Compound, Symmetry, Functional, Result
orthorhombic Ge4Te2SeS, "Fmm2, #42", r²SCAN+rVV10, density of states at the Fermi level with spin-orbit coupling 0.004 per eV per atom
MgZrAu2Zn2, P-3m1, r2SCAN meta-GGA, density of states at the Fermi level with spin-orbit coupling 0.48 per eV per atom
tetragonal CaHf2Ir2, "I4/mmm, #139", r2SCAN meta-GGA, density of states at the Fermi level with spin-orbit coupling 0.59 per eV per atom; cohesive energy including spin-orbit coupling 6.22 eV/atom
Hf2TiNi2Pd2As4, Pm, r2SCAN meta-GGA, density of states at the Fermi level with spin-orbit coupling 0.14 per eV per atom
orthorhombic Pt3Si2, "Cmcm, #63", r2SCAN meta-GGA, density of states at the Fermi level with spin-orbit coupling 0.31 per eV per atom; cohesive energy including spin-orbit coupling 5.58 eV/atom
tetragonal La2NiIr4Ge3, "P-4m2, #115", r2SCAN meta-GGA, density of states at the Fermi level with spin-orbit coupling 0.55 per eV per atom
monoclinic Y4SbAsS2, "P2/m, #10", r2SCAN meta-GGA, density of states at the Fermi level with spin-orbit coupling 0.34 per eV per atom
tetragonal HfZrRhZn, "P4mm, #99", r2SCAN meta-GGA, density of states at the Fermi level with spin-orbit coupling 0.56 per eV per atom; cohesive energy including spin-orbit coupling 5.14 eV/atom
tetragonal Ca2Ni3AuGe4, "P-4m2, #115", r2SCAN meta-GGA, density of states at the Fermi level with spin-orbit coupling 0.47 per eV per atom
orthorhombic HgPd2PtO6, "Cmmm, #65", r2SCAN meta-GGA, density of states at the Fermi level with spin-orbit coupling 0.16 per eV per atom
orthorhombic Sc4PdTe, "Pnma, #62", r2SCAN meta-GGA, density of states at the Fermi level with spin-orbit coupling 0.77 per eV per atom
Ag2Au4Ga, C2/m, r2SCAN meta-GGA, density of states at the Fermi level with spin-orbit coupling 0.27 per eV per atom